P substituting for Si at the coincidence interface of tetragonal MoSi2(110) with Ti(0001), one solute atom per 0.71 nm², matched at 4:9 surface cells, rotated by 0.1°, Ti strained by 2.8% and 2.5%
functional: RPBE
remark: not checked against measurements; an idealized interface, with no sites tried inside the Ti; a lower structure may exist; a lower, rearranged form isn't counted
segregation energy from a substitutional site in bulk MoSi2 (negative if bound) (most stable site): -0.77 eV

the reaction N2H4* + I* → NH2NH* + HI* on Mo/N-terminated β-Mo2N(001)
functional: RPBE//rev-vdW-DF2
remark: not checked against measurements
reaction energy (each species adsorbed separately): 1.68 eV

cubic GaP, Pd_i, growth conditions chosen to minimise the dopant's formation energy, Pd chemical potential -0.68 eV referenced to the element
functional: r2SCAN with HSE06 band edges
remark: a lower state may be missing; not checked against measurements
formation energy with Fermi level at valence band top (charge 0): 2.09 eV
formation energy with Fermi level in mid gap: 2.09 eV

OH-terminated α-cristobalite SiO2(101) with 4.9 OH nm⁻² as single silanols, reaction O-AlMe2* + H2O2 → O-AlMe(OOH)* + CH4 (co-reactant's ligand exchange; following O-H* + AlMe3 → O-AlMe2* + CH4; the grafted Al is bonded to one O and one OH of the surface), simulation cell of area 1.63 nm²
functional: r2SCAN+rVV10
remark: not checked against measurements; includes a rearrangement after desorption
desorption energy of the gaseous product: -0.18 eV

hydroxylated β-Ga2O3(010), with 5.8 terminal OH and 5.8 bridging OH per nm², Al atom (in C2H6Al; bonded to 2 C, and to 3 O of the surface) of the adsorbed product of the step O-H* + AlMe3 → O-AlMe2* + CH4, coverage 0.73 per nm²
functional: r2SCAN ΔSCF on r2SCAN+rVV10 geometries
remark: its lab check passed, but had no case like this; its calibration, in a metal, may not carry over; the product may have lower forms
core-level Al 2p3/2 binding energy (from the vacuum level of the adsorbate-free surface, calibrated to one measured line): 77.68 eV

hydroxylated monoclinic ZrO2 (-111) with a bridging OH density of 4.5 nm⁻², reaction O-H* + ZnEt2 → O-ZnEt* + C2H6 (first ligand exchange), simulation cell of area 1.33 nm²
functional: r2SCAN+rVV10
change in the cell's outward dipole (after the step, with any gaseous product gone, from the surface before the step): 0.07 e Å

the gas-phase silylation PtCl2(CO)2 + Si2Cl6 → Pt(SiCl3)Cl(CO)2 + SiCl4
functional: ωB97X-D3(BJ)
Pt-Cl distance (reacting bond in the first reactant): 2.28 Å
Pt-Cl Mayer bond order (reacting bond in the first reactant): 0.81
Hirshfeld charge on the Pt in the first reactant: 0.33 e
Si-Si distance (reacting bond in the second reactant): 2.31 Å
Si-Si Mayer bond order (reacting bond in the second reactant): 0.90
Hirshfeld charge on the Si at the reaction site in the second reactant: 0.24 e

a-In–Ga–Zn–O with cation ratio In:Ga:Zn = 2:3:1, Zn atom (with a share of the trapped electrons; neighbours O at 1.89, 1.95 and 2.11 Å; nearest metal Ga at 2.45 Å; 1.95 Å from the defect) at an O vacancy (charge 0; the missing O was bonded to 1 In, 1 Ga and 2 Zn; nearest metals Ga at 1.3 Å, Zn at 1.8 Å, Zn at 1.9 Å, In at 2.4 Å and In at 3.3 Å)
functional: r2SCAN ΔSCF
remark: not checked against measurements; a learned potential made the glass
core-level Zn 2p binding-energy shift (relative to its element's mean in the defect-free film): 0.04 eV

amorphous Si2N2O with 1.7 NH2, 3.4 OH and 3.4 NH per nm², reaction NH2* + N2H4 → NHNH2* + NH3 (surface group's replacement), simulation cell of area 1.18 nm²
functional: transition-state theory on HSE06-D3(BJ)//r2SCAN+rVV10
remark: not checked against measurements; its edge-sharing tetrahedra may be unusually reactive; one patch of a glass that a learned potential made
log10 of the rate constant of crossing the barrier in s⁻¹ (from the adsorbed state, 300 °C): -0.3
log10 of the rate constant of crossing the barrier in s⁻¹ (from the adsorbed state, 400 °C): 1.6

clean monoclinic HfO2(-111) surface, C atom (in C3H9OSi; bonded to 3 H and Si; C-Si 1.86 Å; one of 2 alike) of reacted SiMe3(OH) (split into C3H9OSi (on Hf) and H (on O)), θ = 0.76 nm⁻²
functional: HSE06 ΔSCF on r2SCAN+rVV10 geometries
remark: not checked against measurements; other products may be lower
core-level C 1s binding-energy shift (relative to C bonded to 3 H and Si in gaseous SiMe3(OH)): -0.95 eV

amorphous In-Zn mixed oxide with a molar In-to-Zn ratio of 1:5, Zn atom (with a share of the trapped electrons; neighbours O at 1.93 and 1.96 Å; nearest metal Zn at 2.51 Å; 1.59 Å from the defect) at an O vacancy with one H 2.7 Å away (charge -1; as H on metal; the missing O was bonded to 4 Zn; the metals nearest to the vacant site are Zn at 1.6 Å, Zn at 1.7 Å, Zn at 1.7 Å, Zn at 2.8 Å and Zn at 3.1 Å)
functional: HSE06 ΔSCF on r2SCAN geometries
remark: not checked against measurements; a learned potential made the glass; metals trap two of the electrons, and in HSE06 such forms are almost never as stable as charge +1; without the cell's charged background, about 0.2 eV higher per unit of positive charge
core-level Zn 2p binding-energy shift (relative to its element's mean in the defect-free film): 0.48 eV

amorphous Sc2O3, one N2 molecule
functional: rev-vdW-DF2 on r2SCAN+rVV10 geometries
remark: not checked against measurements; a learned potential made the glass; for the intact gas, which may also react with the glass; in some cells a lower path may be missing, or the gas is partly an ion, which semilocal DFT favours, or one of the path's saddles is unconfirmed, so the barrier may be too low
barrier to permeation (highest point of the easiest path through the glass, relative to the free gas, median over 5 cells): 4.13 eV
barrier to diffusion (highest point of the easiest path through the glass, relative to the lowest site, median over 5 cells): 2.80 eV

H2O2* → OOH* + H* on Mo(110) precovered with 8.9 Cl/nm², A = 1.12 nm²
functional: rev-vdW-DF2
remark: this method missed its lab check on clean surfaces' barriers; only an estimate, as no saddle converged; a reactant or product has no intact minimum
energy of the transition state relative to the gas-phase reactant: 0.74 eV

diamond cubic Si (Fd-3m), Au on Si's site next to Ga on Si's site, net spin 1 μB at charge +1 and 2 μB at charge 0
functional: r2SCAN meta-GGA
remark: the spin is unsure; such values missed their lab check
relaxation energy (charge +1, from the geometry of charge 0): 0.03 eV
Huang Rhys factor (charge +1, from the geometry of charge 0): 1.7
effective phonon energy (charge +1, along the +1/0 configuration coordinate): 15 meV
relaxation energy (charge 0, from the geometry of charge +1): 0.04 eV
Huang Rhys factor (charge 0, from the geometry of charge +1): 2.2
effective phonon energy (charge 0, along the +1/0 configuration coordinate): 18 meV

TaSi2 (P6222), B_i, energetically preferred site, B with 4 Si and 4 Ta neighbors, B2H6 as the B source, H2 released
functional: PBEsol on rescaled r2SCAN geometries
remark: not checked against measurements
solution energy (without zero-point energy): 1.63 eV
solution energy (with zero-point energy from r2SCAN): 1.31 eV

hydroxylated anatase TiO2(001) at a terminal OH coverage of 4.7 nm⁻², surface Ti atom (bonded to 5 O, and to O of the adsorbate; 1.5 Å below the adsorbate-free surface's top heavy atom) beside intact adsorbed BuPO3H2, θ = 0.78 nm⁻²
functional: r2SCAN+rVV10
remark: the real surface's full reconstruction is left out
shortest bond length Ti-O: 1.87 Å
longest bond length Ti-O: 2.08 Å
bond length Ti-O (to the adsorbate): 1.93 Å

BN (F-43m), interstitial H next to interstitial H, charge +1, spin 1/2, about C3v symmetry, nucleus: N with 1 H at 0.98 Å and 3 B at 1.54 Å, 3.71 Å from the atom with the most spin
functional: PBEsol on HSE06 geometries
remark: this charge is never the stable one
isotropic ¹⁴N hyperfine coupling a: 6.37 MHz
axial ¹⁴N hyperfine coupling b (A∥ = a + 2b): 1.35 MHz
quadrupole coupling eQVzz/h of ¹⁴N: 1.30 MHz
net spin on the atom (in its Voronoi cell): 0.018 electrons

reaction SiHI2* → SiI2* + H* on Ru/Si-terminated CsCl-type RuSi(110) precovered with 14.4 F per nm², A = 0.97 nm²
functional: harmonic transition-state theory on optB88-vdW//rev-vdW-DF2
remark: the same calculation in rev-vdW-DF2 missed its lab check on clean surfaces' barriers; the surface itself rearranges; the layer rearranges into a lower form than its reference; an adsorbed state may be short-lived; the layer has a lower arrangement that the search missed; the search may have missed a lower arrangement of the layer; may include a further rebuilding of the surface; the layer is metastable; only an estimate, as no saddle converged; may be too fast, as any rise to the separated fragments isn't counted
log10 of the backward rate constant in s⁻¹ (300 °C, per site at unit coverages): 3.3

wurtzite AlN with Ca on 16.7% of the cation sites and Ti on 16.7% of the cation sites, (0001) film at +1% biaxial strain, one quasi-random Al32Ca8Ti8N48 cell, lowest unconstrained path found for polarization reversal in 48 formula units
functional: DFT (PBEsol)
remark: not checked against measurements
switching barrier: 45.4 meV per formula unit

Ga interstitial near the amorphous Al2O3/amorphous InGa3Zn2O8 interface, 6.8 Å into the amorphous InGa3Zn2O8 from interface 1, bonded to 4 O at charge +3, bonded to 1 In + 3 O at charge +1
functional: r2SCAN meta-GGA
remark: one site in one model; one charge is only metastable; the glass itself may hold the carrier; not converged with the cell's size; the same calculation in HSE06 missed its lab check
transition level above valence band of amorphous InGa3Zn2O8 (+3/+1): 2.14 eV

Sc-doped zinc-blende ZnO (8.33% of cation sites) with 4.17% compensating cation vacancies, zero stress, one Zn42Sc4O48 special quasirandom structure (SQS)
functional: r2SCAN+rVV10
mean Bader charge of Sc: 2.04 e
mean Bader charge of Zn: 1.28 e
mean Bader charge of O: -1.29 e

Ge-Ge bond of GeH(OH)2-GeH3, a cluster model of Ge, cleaved in water by acid hydrolysis with H3O⁺, explicit solvation by 3 further H2O, 1 mol dm⁻³ etchant, associative mechanism as an alternative to the lowest route found
functional: LC-ωPBE-D3(BJ)/SMD//B3LYP-D4
remark: this method missed its lab check; probably too high, as the hydronium must stay beside the bond; ωB97M-V's barriers for Ge and SiGe are far above those from measured etch rates
Gibbs energy barrier at 25 °C (largest rise from the reactants or any minimum reached first): 210.0 kJ/mol

(Nd, Al) co-substituted perovskite SrTiO3 (3 Nd on Sr sites and 3 Al on Ti sites per 8 formula units), single SQS, zero stress, space group P1, pseudocubic axes with a ≤ b ≤ c
functional: PBEsol on r2SCAN+rVV10 geometries
remark: not checked against measurements
mean Born effective charge of O along a: -2.81 e
mean Born effective charge of O along b: -2.86 e
mean Born effective charge of O along c: -2.81 e

Ni_Si at the coincidence-site interface between C54 TiSi2(001) and 3C-SiC(111) terminated by Si, one solute in every 0.59 nm², 3:7 surface cells coincident, 10.7° twist, SiC lattice strained by 1.6% and 1%, axes ordered from a (shortest) to c (longest)
functional: RPBE
remark: the same calculation in r2SCAN missed its lab check; an idealized interface, with no sites tried inside the SiC
Rice-Wang change in the work of separation per solute atom (negative if embrittling) (solute on the TiSi2 fracture surface): 0.14 eV

Rh (Fm-3m), random substitution of rhodium by zinc, N_defects/N_sites = 12.0/100, static ions, directional average
functional: PBEsol + Kubo-Greenwood
residual resistivity: 37.2 μΩ cm
residual resistivity per defect concentration: 3.1 μΩ cm per % of sites

(0001) face of beta-Si3N4 carrying 6.0 OH sites and 6.0 NH sites per nm², band of the antisymmetric Si-N stretch of NH bonded to two Si (mixed with the Si-O stretch of OH bonded to Si; bend of OH bonded to Si; 11 modes per cell), simulation cell of 1.5 nm²
functional: DFT (PBEsol)
remark: not checked against measurements; rough, from few k-points
infrared intensity (per cell, summed over both in-plane directions): 3200 km/mol

HfSiO4 (I41/amd), F_O-N_O associate, charge -1, spin 1/2, about Cs symmetry, nucleus: Si with 1 N at 1.63 Å, 2 O at 1.65 Å and 1 Si at 2.64 Å, with the most spin
functional: PBEsol on HSE06 geometries
remark: this charge is never the stable one
net spin on the atom (in its Voronoi cell): 0.368 electrons

polar orthorhombic (Pca21) HfO2 with Si on 6.25% of the cation sites and Ti on 6.25% of the cation sites, stress-free, one quasi-random Hf28Si2Ti2O64 cell
functional: r2SCAN+rVV10
remark: the polar phase is strongly distorted
mean Bader charge of Si: 3.31 e
mean Bader charge of Hf: 2.73 e
mean Bader charge of Ti: 2.36 e
mean Bader charge of O: -1.37 e

reaction Ir(C2H4)2(Cp)* + O* → Ir(cyclo[CCHCHCHCH])(C2H4)2* + OH* on Ir(111) precovered with 5.0 O per nm², A = 1.61 nm²
functional: optB88-vdW//rev-vdW-DF2
remark: the same calculation in rev-vdW-DF2 missed its lab check on clean surfaces' barriers; a lower path, on which other bonds change too, may exist; the clean surface was searched harder than the layer; the clean surface's cell may differ in width
energy of the transition state less that on the clean surface, both relative to the gas: 0.21 eV

Cl-substituted γ-InSe (R3m, 6.25% Cl on the Se site, 1.1×10²¹ cm⁻³), layered bulk, ordered neutral dopant array, site with 3 nearest In in its layer's upper half along z, undoped-host r2SCAN+rVV10 cell, no SOC
functional: HSE06 on r2SCAN+rVV10 geometries
remark: this method missed its lab check
rise of the absorption edge (undoped host with as many electrons in rigid bands): 1.026 eV
optical effective mass (undoped host with as many electrons in rigid bands): 0.389 m_e
unscreened plasma energy (undoped host with as many electrons in rigid bands): 1.94 eV

Ga adatom on free-standing monolayer 2H-WSe2
functional: dielectric-dependent range-separated hybrid r2SCAN
remark: a charge is only barely stable
most stable charge with Fermi level in mid gap: 1 e
highest stable charge: 1 e
lowest stable charge: -1 e

WC (P-6m2), free-standing 0.71 nm thick (0001) film, 5 atomic layers, both faces W-terminated, with 6.8 F atoms/nm² adsorbed in an ordered layer on the top face
functional: RPBE on rescaled r2SCAN geometries
density of states at the Fermi level (per atom of the conductor): 0.511 states/(eV atom)